First-principles data

Formula; Symmetry; System; Functional; Remark; Highest Γ-point phonon frequency [cm-1]
GeSi4C; Cm; -; PET-OMAD-S (machine-learned potential); without LO-TO splitting; 717
SiGe4C; P3m1; +0.75% [1-100] uniaxial strain; DFT (LDA); without LO-TO splitting; 652